Task: estimate the DFT-PBEsol result for W substituting for Al (W$_{\mathrm{Al}}$) in monoclinic AlCu (C2/m, #12) (the 4i Al site whose nearest neighbor is Cu at 2.50 Å, cell with β = 125°) (remark: not checked against measurements).
Answer: formation energy above that of the most favorable W site, at the Cu-rich extreme where the formation energy of a native defect falls to zero 1.21 eV, formation energy above that of the most favorable W site, at the Al-rich extreme where the formation energy of a native defect falls to zero 2.14 eV and E$_{f}$ − E$_{f}$,min for W sites at mid-range chemical potentials 1.68 eV